Simulation summary

formula & case & theory & N(E) within ~0.2 eV of E$_F$ [states/eV per atom] \\
\hline
Ag (metallic silver) & (111) surface slab, ~12 Å thick, outermost Ag replaced by Au & r²SCAN & 0.280 \\